Simulation summary

Formula  Symmetry  Theory  Remark  Energy of mixing from BaZnGe and BaMgGe in the P63/mmc structure [meV/atom]
Ba2MgZnGe2  C2/m  r²SCAN+D3(BJ)-ATM  doubtful: it includes the strain energy of another functional's geometry  15.11